(110)-oriented rock-salt ORa surface, 4.0 Å thick layer | DFT-r2SCAN | calculated electronic band gap: 1.99 eV
(010)-oriented CsSe2TeTl surface (C2/m), 8.1 Å thick layer | r2SCAN+rVV10 | calculated electronic band gap: 0.30 eV
BaRhGe3 (I4mm) | DFT-HSE06 | calculated electronic band gap: 0.00 eV
(100)-oriented Hf2Mg3N6Ta surface (C2/m), 19.9 Å thick layer | DFT-HSE06 | calculated electronic band gap: 0.00 eV
(110)-oriented Al3NiRu2 surface (P4/mmm), 8.4 Å thick layer | DFT-r2SCAN | calculated electronic band gap: 0.00 eV
(11-20)-oriented LaRbSe2 surface (R-3m), 4.4 Å thick layer | GW (G0W0@r2SCAN) | calculated electronic band gap: 5.24 eV
InSeTl, (100)-cut slab, ~11 Å thick, indexed on the ordered crystal's axes | v2-sregTM | calculated electronic band gap: 0.00 eV
AuBr2K3 (Immm) | DFT-HSE06 | calculated electronic band gap: 3.81 eV
Ir3Mg2Zn3 (Amm2) | r2SCAN+SOC | calculated electronic band gap: 0.00 eV
AlSbTi4, (110)-cut slab, ~10 Å thick, indexed on the ordered crystal's axes | DFT-HSE06 | calculated electronic band gap: 0.00 eV
In2AlPSb2 (I-4m2), (100) surface, 4.4 Å film | DFT-r2SCAN | calculated electronic band gap: 1.16 eV
BrCsF2Sn (Cm) | BEEF-vdW | calculated electronic band gap: 3.09 eV
Fe4RuCoAl6 (Cmmm) | DFT-PBEsol | calculated electronic band gap: 0.00 eV
GePbPd6Sc (P-6) | DFT-HSE06 | calculated electronic band gap: 0.00 eV
Se3Te3TiZr2 (Cm) | DFT-HSE06 | calculated electronic band gap: 0.00 eV
Co4MnPt4 (I4/mmm) | DFT-HSE06 | calculated electronic band gap: 0.00 eV
In2NiPd (Fm-3m) | DFT-HSE06 | calculated electronic band gap: 0.00 eV
(110)-oriented Ag2Ba4Pt surface (C2/m), 9.0 Å thick layer | HSE12s | calculated electronic band gap: 0.00 eV
(100)-oriented CaGe2IrMn surface (I-4m2), 6.0 Å thick layer | DFT-HSE06 | calculated electronic band gap: 0.00 eV
(311)-oriented Pd2Si surface (Fm-3m), 11.9 Å thick layer | HISS | calculated electronic band gap: 0.00 eV [measured: bulk Pd2Si (P-62m): band gap = 0 eV (a metal, no gap)]
(111)-oriented BIr6Sc2 surface (Fm-3m), 9.2 Å thick layer | DFT-PBEsol | calculated electronic band gap: 0.00 eV
(11-20)-oriented C3Nb2Zr2 surface (R-3m), 4.8 Å thick layer | DFT-r2SCAN | calculated electronic band gap: 0.00 eV
AuInPdY (F-43m) | DFT-HSE06 | calculated electronic band gap: 0.00 eV
(110)-oriented CrTa3 surface (P4/mmm), 6.7 Å thick layer | DFT-r2SCAN | calculated electronic band gap: 0.00 eV